proton bound to oxygen at the 180-degree domain wall on (010) in polar orthorhombic (Pca21) ZrO2, DW type: locally Pbca with tetragonal pattern inverted and no polar-layer offset, charge: +1, defect position in nonpolar parent cell: (0.25, 0.25, 0.25), site: 4-fold O, DW area per defect: 54 Å², DW motion: O through the cation plane by PBEsol on r2SCAN+rVV10 geometries (remark: not checked against measurements) -> clean-wall barrier for an equal wall area 0.650 eV
paired Al_Hf and V_O at the 180° DW on (010) in o-Hf0.5Zr0.5O2 (Pca2_1), tetragonal pattern preserved, polar layers aligned, layered cation ordering along c, charge state +1, defect at (0, 0, 0) and (-0.25, -0.25, -0.25) in the nonpolar parent cell, 3-fold coordinated O site, one defect per 53 Å² of wall area, wall motion with O remaining inside its cation tetrahedron by HSE06 on r2SCAN+rVV10 geometries (remark: not checked against measurements) -> clean-wall barrier for an equal wall area 0.145 eV
proton bound to oxygen at the 180-degree domain wall on (100) in polar orthorhombic (Pca21) Hf0.5Zr0.5O2, cations ordered in alternating (001) layers, wall conserving the tetragonal pattern and polar-layer registry, q = +1 defect on a 3-coordinate O site, (0.25, 0.75, 0.25) in the paraelectric parent cell, one per 51 Å² of wall, switching path with O inside its cation tetrahedron throughout by PBEsol on r2SCAN+rVV10 geometries (remark: not checked against measurements; depends on the cell's width) -> clean-wall barrier for an equal wall area 0.294 eV
substitutional Al on the Zn site at the 180° domain wall lying in the (10-10) plane of wurtzite ZnO, inversion boundary IDB* with zigzag structure, defect with q = +1, periodic wall area 201 Å² per defect, wall moved without bending by LDA on r2SCAN+rVV10 geometries (remark: not checked against measurements) -> clean-wall barrier for an equal wall area 3.099 eV
Al in place of Hf paired with a vacancy of O at the head-to-tail 90° domain wall on (011) in polar orthorhombic (Pca21) HfO2, a twin that exchanges b and c, by the operation (a,c,b), charge +1, defect at (0, 0, 0) and (0.25, -0.25, -0.25) of the non-polar parent's cell, 3-fold O site, one defect per 74 Å² of wall, wall moving with oxygen staying in its cation tetrahedron by r2SCAN+rVV10 (remark: not checked against measurements) -> clean-wall barrier for an equal wall area 0.069 eV
substitutional Ga on the Zn site at the 180° domain wall lying in the (21-30) plane of wurtzite ZnO, IDB* wall with one kink per 2.5 unit cells, moving by kink propagation, q = +1, wall area per defect 89 Å² by r2SCAN+rVV10 (remark: not checked against measurements) -> clean-wall barrier for an equal wall area 0.491 eV
paired Y_Hf and V_O at the 180° DW on (010) in o-Hf0.5Zr0.5O2 (Pca2_1), tetragonal pattern preserved, polar layers aligned, layered cation ordering along c, charge state +1, defect at (0, 0, 0) and (-0.25, -0.25, 0.25) in the nonpolar parent cell, 3-fold coordinated O site, one defect per 53 Å² of wall area, wall motion with O remaining inside its cation tetrahedron by r2SCAN+rVV10 (remark: not checked against measurements) -> clean-wall barrier for an equal wall area 0.141 eV
Li in place of Zn at the 180° domain wall on (10-10) in wurtzite ZnO, the zigzag inversion boundary IDB*, charge -1, one defect per 101 Å² of wall, wall moving held flat by HSE06 on r2SCAN+rVV10 geometries (remark: not checked against measurements) -> clean-wall barrier for an equal wall area 1.474 eV
Ce_Hf defect at the head-to-tail 90° (011) domain wall in Pca21 HfO2, twinning operation (a,c,b) with b and c exchanged, wall area per defect 74 Å², defect charge state 0, at (x, y, z) = (0, 0, 0) in the nonpolar parent cell, oxygen not exiting its cation tetrahedron during wall migration by HSE06 on r2SCAN+rVV10 geometries (remark: not checked against measurements) -> clean-wall barrier for an equal wall area 0.060 eV
Fe-on-Ti substitution at the (101) wall between head-to-tail 90° domains in tetragonal PbTiO3, defect at (0.5, 0.5, 0.5) in the nonpolar prototype cell, charge -1, areal density on the wall of 1 per 89 Å² by r2SCAN+rVV10 (remark: not checked against measurements; a lower bound) -> clean-wall barrier for an equal wall area 0.043 eV
paired Si_Hf and V_O at the 180° DW on (010) in o-Hf0.5Zr0.5O2 (Pca2_1), tetragonal pattern preserved, polar layers aligned, layered cation ordering along c, charge state 0, defect at (0, 0, 0) and (0.25, -0.25, 0.25) in the nonpolar parent cell, 3-fold coordinated O site, one defect per 53 Å² of wall area, wall motion with O remaining inside its cation tetrahedron by PBEsol on r2SCAN+rVV10 geometries (remark: not checked against measurements) -> clean-wall barrier for an equal wall area 0.127 eV
substitutional lanthanum at the Hf site in the 180° polarization domain wall lying on (010) in Pca2_1 Hf0.5Zr0.5O2, with the tetragonal pattern kept and the polar layers in register, cations ordered in planes that alternate along c, at -2% biaxial strain across the polar axis, charge -1, defect at (0, 0, 0) of the non-polar parent's cell, one defect per 53 Å² of wall, wall moving with oxygen staying in its cation tetrahedron by LDA on r2SCAN+rVV10 geometries (remark: not checked against measurements) -> clean-wall barrier for an equal wall area 0.204 eV